Relaxed structures from a DFT study of Ti on Ga's site at the Ga core of the 30° Shockley partial in GaAs (F-43m)

They can include metastable forms and reference structures, such as a clean host or a free molecule. Learned potentials proposed many of the starting structures, and made any amorphous part.

The defect in the dipole's cell (As288Ga287Ti, net moment 1 μB), relaxed in r2SCAN:
576
Lattice="21.4436 -19.6645 0.9696 20.3312 19.6645 -0.8532 0 0 16.0337" pbc="T T T"
As 12.494 9.408 -0.357
Ga 28.722 10.223 -0.286
As 17.195 6.133 -0.181
Ga 26.456 6.936 -0.2
As 19.488 9.395 -0.164
As 26.425 9.388 -0.208
Ga 14.831 10.213 -0.234
Ga 21.805 10.207 -0.157
As 14.856 12.672 -0.21
Ga 24.115 13.478 -0.153
As 21.912 2.851 -0.064
Ga 17.261 3.682 -0.114
Ga 24.217 3.67 -0.087
As 24.15 6.122 -0.147
Ga 19.516 6.942 -0.148
As 21.805 12.662 -0.126
Ga 17.188 13.486 -0.137
As 17.254 15.943 -0.053
As 24.138 15.932 -0.08
Ga 19.585 16.778 -0.026
As 12.969 -0.456 0.142
Ga 15.213 0.414 0.056
Ga 22.023 0.399 0.056
Ga 12.987 -2.918 0.287
Ga 26.868 -2.852 0.25
As 29.295 -6.935 0.408
As 31.652 -3.578 0.412
Ga 10.729 -6.306 0.467
Ga 31.623 -6.064 0.503
As 10.757 -3.897 0.474
As 8.391 -7.008 0.594
Ga 6.101 -2.9 0.716
Ga 34.043 -2.874 0.821
As 6.143 -0.425 0.856
Ga 3.905 0.445 0.961
As 34.344 -0.44 1.14
As 41.235 -0.423 1.092
Ga 38.948 0.416 1.151
As 4.221 2.887 1.198
Ga 6.582 3.688 1.264
As 6.637 6.146 1.368
Ga 34.51 3.759 1.485
As 34.534 6.199 1.522
Ga 8.982 6.931 1.558
Ga 11.327 10.254 1.621
As 11.428 2.81 1.683
As 32.201 3.022 1.664
As 13.689 6.131 1.724
Ga 29.906 6.994 1.675
As 29.89 9.434 1.695
As 9.584 -0.622 1.763
Ga 13.743 3.675 1.8
As 27.619 6.134 1.797
Ga 16.018 6.946 1.808
As 16.001 9.401 1.785
As 22.961 9.389 1.843
Ga 18.326 10.213 1.838
Ga 25.27 10.201 1.805
As 25.263 12.653 1.832
As 18.432 2.857 1.915
As 25.38 2.856 1.922
Ga 20.745 3.671 1.927
Ga 27.678 3.678 1.863
As 20.679 6.123 1.865
Ga 22.992 6.936 1.858
As 18.34 12.669 1.87
Ga 20.66 13.487 1.889
Ga 25.516 0.404 2.03
As 20.712 15.943 1.97
Ga 23.028 16.775 1.953
As 16.276 -0.416 2.116
As 23.216 -0.42 2.058
As 30.005 -0.402 2.064
Ga 11.766 0.396 2.075
Ga 18.574 0.408 2.075
Ti 32.281 0.574 2.147
As 18.735 -16.785 2.198
Ga 21.047 -15.956 2.167
As 21.108 -13.501 2.246
As 21.043 -3.685 2.194
Ga 16.408 -2.868 2.218
Ga 23.355 -2.87 2.199
Ga 16.506 -12.663 2.302
Ga 23.427 -12.682 2.258
As 16.504 -10.215 2.329
As 23.45 -10.226 2.288
Ga 18.812 -9.402 2.287
Ga 25.774 -9.413 2.334
As 18.789 -6.951 2.273
As 25.766 -6.956 2.31
Ga 21.101 -6.137 2.258
As 14.116 -3.705 2.306
As 28.055 -3.679 2.298
Ga 14.155 -6.159 2.35
Ga 28.092 -6.135 2.385
Ga 9.557 -3.011 2.405
Ga 30.381 -2.827 2.354
As 30.448 -10.258 2.487
Ga 11.875 -9.443 2.463
As 11.861 -7 2.493
As 32.79 -6.935 2.543
Ga 7.234 -6.201 2.612
As 7.251 -3.756 2.666
Ga 7.496 0.415 2.743
Ga 35.135 -6.161 2.756
As 35.191 -3.706 2.84
Ga 37.541 -2.889 2.926
As 2.839 -0.424 2.97
Ga 0.557 0.422 3.029
As 37.782 -0.432 3.129
Ga 35.502 0.388 3.219
As 7.797 2.829 3.257
As 35.619 2.869 3.45
Ga 10.171 3.588 3.609
As 10.164 6.073 3.596
Ga 33.374 6.978 3.553
Ga 31.081 3.813 3.719
As 31.048 6.238 3.675
Ga 12.493 6.932 3.702
As 12.494 9.406 3.653
Ga 28.735 10.223 3.718
As 14.927 2.854 3.848
As 17.19 6.125 3.828
Ga 26.463 6.947 3.806
As 19.49 9.393 3.844
As 26.431 9.398 3.799
Ga 14.827 10.219 3.777
As 14.848 12.681 3.805
As 21.915 2.853 3.942
As 28.825 2.861 3.866
Ga 17.253 3.671 3.899
Ga 24.218 3.67 3.921
As 24.157 6.124 3.86
Ga 19.512 6.938 3.862
Ga 21.808 10.209 3.851
As 21.817 12.666 3.881
Ga 17.179 13.49 3.875
Ga 24.131 13.487 3.854
As 24.183 15.946 3.924
As 17.234 15.946 3.962
Ga 19.563 16.777 3.986
As 19.763 -0.419 4.069
As 26.595 -0.424 4.09
Ga 15.056 0.41 4.09
Ga 22.057 0.402 4.053
Ga 28.874 0.386 4.074
As 22.187 -16.781 4.166
Ga 17.582 -15.957 4.22
Ga 24.515 -15.951 4.179
As 17.576 -3.691 4.219
As 24.527 -3.694 4.227
Ga 19.877 -2.87 4.189
As 12.732 -0.436 4.198
As 17.64 -13.5 4.291
As 24.584 -13.497 4.266
Ga 19.95 -12.681 4.259
Ga 26.916 -12.684 4.331
As 19.964 -10.225 4.289
Ga 15.346 -9.416 4.347
Ga 22.28 -9.41 4.289
As 15.325 -6.967 4.338
As 22.263 -6.957 4.272
Ga 17.629 -6.144 4.279
Ga 24.583 -6.146 4.299
Ga 12.94 -2.885 4.299
Ga 26.844 -2.867 4.266
As 13.047 -10.249 4.432
As 26.949 -10.223 4.353
As 29.295 -6.935 4.416
As 31.651 -3.588 4.425
Ga 29.283 -9.407 4.464
Ga 10.671 -6.144 4.484
Ga 31.625 -6.069 4.512
As 10.638 -3.664 4.497
As 8.383 -6.993 4.601
Ga 6.171 -2.902 4.718
Ga 34.032 -2.83 4.837
As 6.42 -0.438 4.813
Ga 32.114 0.62 4.767
Ga 4.095 0.418 4.932
As 41.153 -0.423 5.116
As 34.314 -0.405 5.213
Ga 38.863 0.417 5.185
As 4.251 2.874 5.197
Ga 6.598 3.679 5.258
As 6.647 6.14 5.365
Ga 34.489 3.739 5.48
As 34.527 6.183 5.537
Ga 8.987 6.931 5.56
Ga 11.328 10.256 5.629
As 11.387 2.786 5.714
As 32.216 2.935 5.66
As 13.677 6.114 5.737
Ga 29.903 6.997 5.705
As 29.889 9.436 5.711
Ga 13.724 3.651 5.818
As 27.613 6.14 5.807
Ga 16.01 6.935 5.816
As 15.998 9.393 5.79
Ga 18.325 10.208 5.843
Ga 25.269 10.196 5.814
As 25.258 12.646 5.846
As 18.438 2.856 5.921
As 25.368 2.854 5.935
Ga 20.748 3.67 5.935
Ga 27.663 3.686 5.852
As 20.681 6.122 5.872
Ga 22.993 6.933 5.863
As 22.96 9.386 5.851
As 18.343 12.665 5.872
Ga 20.663 13.487 5.891
Ga 23.035 16.782 5.944
As 30.201 -0.36 6.032
Ga 18.592 0.407 6.047
As 20.719 15.943 5.965
As 16.301 -0.422 6.063
As 23.174 -0.426 6.092
Ga 25.459 0.401 6.077
As 18.716 -16.785 6.21
Ga 21.032 -15.955 6.179
As 21.036 -3.69 6.209
Ga 16.41 -2.874 6.211
Ga 23.346 -2.875 6.212
As 21.1 -13.5 6.256
Ga 16.496 -12.671 6.312
Ga 23.42 -12.677 6.268
As 16.499 -10.221 6.344
As 23.447 -10.222 6.297
Ga 18.808 -9.407 6.299
Ga 25.773 -9.409 6.345
As 18.784 -6.955 6.288
As 25.769 -6.953 6.319
Ga 14.159 -6.163 6.344
Ga 21.095 -6.142 6.271
As 14.118 -3.711 6.284
As 28.062 -3.669 6.302
Ga 30.382 -2.788 6.344
Ga 11.628 0.385 6.272
Ga 11.875 -9.448 6.436
As 11.864 -7.006 6.433
Ga 28.096 -6.127 6.392
As 30.451 -10.258 6.493
As 32.789 -6.933 6.553
Ga 7.228 -6.214 6.631
Ga 9.525 -3.009 6.622
As 7.227 -3.774 6.711
Ga 35.126 -6.138 6.769
As 35.17 -3.676 6.861
Ga 37.524 -2.874 6.943
As 2.874 -0.416 6.905
Ga 7.356 0.436 6.942
Ga 0.583 0.422 6.978
As 37.691 -0.414 7.176
As 9.52 -0.616 7.252
Ga 35.386 0.444 7.285
As 7.761 2.856 7.285
As 35.597 2.899 7.469
Ga 10.15 3.606 7.631
As 10.156 6.085 7.607
Ga 33.366 6.99 7.561
Ga 31.082 3.728 7.679
As 31.064 6.181 7.68
Ga 12.49 6.935 7.711
As 12.495 9.408 7.659
Ga 28.723 10.221 7.727
As 17.196 6.131 7.835
Ga 26.455 6.937 7.819
As 26.425 9.389 7.809
Ga 14.829 10.218 7.78
As 14.855 12.68 7.802
As 14.948 2.852 7.855
As 28.808 2.883 7.861
Ga 17.262 3.681 7.903
Ga 24.214 3.67 7.933
As 24.149 6.122 7.871
Ga 19.517 6.941 7.868
As 19.49 9.394 7.851
Ga 21.806 10.206 7.858
As 21.807 12.661 7.889
Ga 17.188 13.49 7.877
Ga 24.116 13.477 7.862
As 24.14 15.932 7.934
Ga 28.963 0.434 7.971
As 21.909 2.85 7.955
As 17.253 15.946 7.955
Ga 19.585 16.78 7.986
As 19.716 -0.417 8.091
As 26.671 -0.414 8.065
Ga 15.215 0.414 8.073
Ga 22.016 0.398 8.079
As 22.195 -16.783 8.162
Ga 17.575 -15.959 8.235
Ga 24.523 -15.954 8.176
As 17.559 -3.687 8.23
As 24.534 -3.688 8.235
Ga 19.863 -2.868 8.2
As 12.97 -0.457 8.159
As 17.635 -13.502 8.302
As 24.588 -13.499 8.265
Ga 19.946 -12.682 8.269
Ga 26.922 -12.694 8.333
As 19.966 -10.227 8.298
Ga 22.282 -9.41 8.299
As 15.31 -6.961 8.35
As 22.267 -6.956 8.281
Ga 17.616 -6.14 8.29
Ga 24.587 -6.142 8.307
Ga 12.987 -2.918 8.304
Ga 26.853 -2.861 8.268
As 13.026 -10.223 8.442
As 26.95 -10.231 8.359
Ga 15.334 -9.413 8.356
As 29.292 -6.938 8.424
As 31.637 -3.588 8.424
Ga 29.283 -9.41 8.471
Ga 10.73 -6.308 8.483
Ga 31.62 -6.068 8.519
As 10.758 -3.898 8.491
As 8.392 -7.009 8.609
Ga 6.102 -2.9 8.731
Ga 33.996 -2.803 8.865
As 6.146 -0.426 8.869
Ga 3.91 0.445 8.972
As 41.224 -0.421 9.1
Ga 38.931 0.412 9.15
As 4.224 2.887 9.213
As 34.149 -0.359 9.265
Ga 6.584 3.689 9.28
As 6.638 6.146 9.385
Ga 34.485 3.746 9.513
As 34.524 6.188 9.545
Ga 8.982 6.932 9.575
Ga 11.329 10.255 9.637
As 11.428 2.81 9.7
As 32.186 2.996 9.698
As 13.689 6.131 9.74
Ga 29.905 6.998 9.689
As 29.889 9.437 9.711
As 9.585 -0.622 9.778
Ga 13.744 3.675 9.817
As 27.619 6.136 9.815
Ga 16.018 6.944 9.822
As 16.002 9.4 9.797
Ga 25.27 10.202 9.822
As 25.262 12.654 9.849
As 18.432 2.856 9.933
As 25.379 2.855 9.942
Ga 20.744 3.671 9.946
Ga 27.677 3.679 9.882
As 20.679 6.123 9.883
Ga 22.991 6.936 9.875
As 22.96 9.389 9.86
Ga 18.328 10.212 9.852
As 18.343 12.668 9.882
Ga 20.662 13.487 9.903
As 30.032 -0.408 10.013
As 20.715 15.942 9.98
Ga 23.03 16.775 9.966
As 16.275 -0.416 10.135
As 23.209 -0.421 10.083
Ga 11.767 0.396 10.092
Ga 18.573 0.408 10.095
Ga 25.507 0.402 10.055
As 18.731 -16.789 10.21
Ga 21.043 -15.957 10.182
As 21.04 -3.686 10.213
Ga 16.408 -2.868 10.236
Ga 23.352 -2.872 10.219
As 21.106 -13.502 10.261
Ga 16.495 -12.67 10.321
Ga 23.426 -12.683 10.274
As 16.5 -10.22 10.347
As 23.448 -10.227 10.305
Ga 18.809 -9.406 10.305
As 18.787 -6.954 10.29
As 25.765 -6.957 10.327
Ga 21.098 -6.139 10.276
As 14.116 -3.705 10.323
As 28.049 -3.68 10.313
Ga 25.773 -9.414 10.351
Ga 14.155 -6.159 10.367
Ga 28.091 -6.135 10.401
Ga 9.557 -3.011 10.421
Ga 30.37 -2.821 10.353
Ga 32.167 0.655 10.4
As 30.45 -10.257 10.504
Ga 11.875 -9.443 10.48
As 11.861 -6.999 10.509
As 32.793 -6.934 10.557
Ga 7.233 -6.2 10.627
As 7.251 -3.756 10.682
Ga 35.136 -6.15 10.765
As 35.195 -3.692 10.841
Ga 7.496 0.415 10.759
Ga 37.551 -2.889 10.938
As 2.846 -0.425 10.979
Ga 0.567 0.423 11.029
As 37.795 -0.435 11.139
Ga 35.511 0.369 11.22
As 7.798 2.829 11.273
As 35.621 2.856 11.462
Ga 10.171 3.588 11.626
As 10.164 6.073 11.612
Ga 33.378 6.988 11.571
Ga 31.086 3.848 11.713
As 31.049 6.263 11.696
Ga 12.493 6.932 11.719
As 12.494 9.406 11.669
Ga 28.733 10.229 11.732
As 17.189 6.126 11.845
Ga 26.462 6.949 11.823
As 26.43 9.401 11.816
Ga 14.829 10.214 11.788
As 14.853 12.674 11.808
As 14.926 2.855 11.865
As 28.842 2.863 11.875
Ga 17.253 3.672 11.916
Ga 24.219 3.671 11.938
As 24.157 6.125 11.877
Ga 19.511 6.939 11.878
As 19.49 9.394 11.86
Ga 21.807 10.211 11.867
As 21.817 12.668 11.897
Ga 17.184 13.484 11.889
Ga 24.131 13.488 11.871
As 24.182 15.947 11.941
Ga 28.918 0.383 12.04
As 21.916 2.854 11.961
As 17.245 15.939 11.97
Ga 19.572 16.774 11.998
As 19.764 -0.417 12.09
As 26.63 -0.42 12.098
Ga 15.055 0.411 12.107
Ga 22.057 0.403 12.076
As 22.19 -16.781 12.177
Ga 17.581 -15.962 12.233
Ga 24.517 -15.95 12.194
As 17.576 -3.69 12.237
As 24.531 -3.691 12.246
Ga 19.878 -2.869 12.208
As 12.731 -0.435 12.215
As 17.64 -13.503 12.307
As 24.586 -13.495 12.281
Ga 19.95 -12.682 12.274
Ga 26.917 -12.682 12.348
As 19.965 -10.225 12.306
Ga 22.281 -9.409 12.306
As 22.265 -6.955 12.29
Ga 17.63 -6.142 12.296
Ga 24.586 -6.143 12.316
Ga 12.94 -2.884 12.316
Ga 26.85 -2.865 12.284
As 26.951 -10.221 12.369
Ga 15.348 -9.412 12.364
As 15.327 -6.963 12.355
As 29.299 -6.931 12.431
As 31.661 -3.582 12.427
As 13.049 -10.241 12.451
Ga 29.285 -9.404 12.48
Ga 10.67 -6.142 12.501
Ga 31.631 -6.065 12.523
As 10.637 -3.662 12.514
As 8.382 -6.989 12.617
Ga 6.17 -2.902 12.735
Ga 34.047 -2.848 12.85
As 6.419 -0.438 12.83
Ga 4.094 0.418 12.948
Ga 32.264 0.655 12.89
As 41.185 -0.427 13.12
Ga 38.91 0.42 13.172
As 4.251 2.875 13.213
As 34.398 -0.433 13.253
Ga 6.598 3.679 13.274
As 6.648 6.14 13.381
Ga 34.518 3.752 13.489
As 34.538 6.193 13.553
Ga 8.987 6.932 13.576
Ga 11.328 10.257 13.646
As 11.385 2.786 13.731
As 32.234 2.983 13.661
Ga 29.897 7.016 13.719
As 29.886 9.45 13.727
Ga 13.723 3.651 13.835
As 13.677 6.114 13.754
As 27.615 6.141 13.821
Ga 16.01 6.935 13.832
As 15.998 9.394 13.806
Ga 25.268 10.198 13.831
As 18.437 2.858 13.938
As 25.377 2.857 13.949
Ga 27.673 3.685 13.86
As 20.68 6.124 13.889
Ga 22.992 6.935 13.88
As 22.959 9.387 13.868
Ga 18.325 10.208 13.861
As 25.256 12.648 13.864
As 18.343 12.664 13.891
Ga 20.663 13.487 13.909
As 30.259 -0.343 14.008
Ga 20.748 3.672 13.952
As 20.719 15.944 13.983
Ga 23.035 16.782 13.963
As 16.3 -0.421 14.081
As 23.196 -0.421 14.107
Ga 18.59 0.408 14.065
Ga 25.487 0.404 14.087
As 18.727 -16.783 14.219
Ga 21.04 -15.952 14.192
As 21.041 -3.685 14.227
Ga 16.41 -2.872 14.228
Ga 23.352 -2.871 14.23
As 21.105 -13.497 14.271
Ga 16.506 -12.664 14.327
Ga 23.424 -12.673 14.284
As 23.452 -10.218 14.313
Ga 18.812 -9.403 14.316
As 18.788 -6.951 14.304
As 25.777 -6.945 14.335
Ga 21.099 -6.138 14.288
As 14.118 -3.708 14.301
As 28.082 -3.655 14.318
Ga 11.625 0.385 14.289
As 16.504 -10.215 14.36
Ga 25.778 -9.403 14.361
As 11.864 -7.002 14.45
Ga 14.16 -6.161 14.36
Ga 28.106 -6.117 14.408
Ga 30.41 -2.779 14.352
As 30.451 -10.257 14.51
Ga 11.875 -9.442 14.453
As 32.79 -6.931 14.569
Ga 7.227 -6.213 14.649
Ga 9.524 -3.009 14.64
As 7.225 -3.773 14.729
Ga 35.138 -6.168 14.778
As 35.2 -3.714 14.854
As 2.876 -0.416 14.924
Ga 37.547 -2.887 14.955
Ga 0.587 0.423 14.998
Ga 7.353 0.436 14.96
As 37.796 -0.431 15.17
Ga 35.533 0.437 15.247
As 9.517 -0.615 15.27
As 7.759 2.855 15.302
As 35.621 2.893 15.476
Ga 10.148 3.605 15.648
As 10.155 6.084 15.624
Ga 33.372 7 15.574
Ga 31.089 3.762 15.692
As 31.064 6.206 15.686
Ga 12.489 6.935 15.727
As 14.948 2.853 15.872
As 28.822 2.893 15.872
Ga 29.015 0.447 15.984
As 19.721 -0.415 16.105
As 26.709 -0.403 16.076
As 22.196 -16.781 16.179
Ga 17.593 -15.955 16.248
Ga 24.524 -15.953 16.193
As 17.56 -3.684 16.246
Ga 19.865 -2.866 16.216
As 17.645 -13.498 16.317
As 24.589 -13.498 16.281
Ga 19.955 -12.678 16.285
Ga 26.923 -12.693 16.35
As 19.971 -10.223 16.315
Ga 22.287 -9.405 16.315
As 22.273 -6.951 16.297
Ga 17.619 -6.138 16.306
Ga 24.594 -6.135 16.323
As 24.546 -3.68 16.251
As 26.952 -10.229 16.375
Ga 15.338 -9.408 16.372
As 15.312 -6.957 16.366
As 13.029 -10.216 16.458
Ga 29.285 -9.409 16.487
